Computed values

Within HSE06, Ti on Si's site in a stack of amorphous HfO2 and amorphous SiO2 between TiN(001) electrodes with 1.7 more O per nm² (2.8 Å from the electrode's outer plane at interface 2 (with the amorphous SiO2), at a site bonded to 4 O, 8.6×10¹³ per cm²) (remark: one site in one model; a hybrid's energy for a metal is a doubtful reference; not checked against measurements) is found to have a formation energy at the electrode's Fermi level (against hcp Ti and Si) of -0.69 eV.